{"formula": "YVO4", "sg": "I41/amd", "case": "neutral V vacancy", "xc": "r2SCAN", "change of the net moment by a vacancy [μB]": 1}